Simulation summary

With ωB97X-D3(BJ), we obtain for the gas-phase reaction Ni(NH<sub>2</sub>)Cl + NH<sub>3</sub> → Ni(NH<sub>2</sub>)<sub>2</sub> + HCl a Ni-N distance (new bond in the first product) of 1.79 Å, a Ni-N Mayer bond order (new bond in the first product) of 1.01, a Hirshfeld charge on the Ni in the first product of 0.41 e, a H-Cl distance (new bond in the second product) of 1.28 Å and a H-Cl Mayer bond order (new bond in the second product) of 0.99.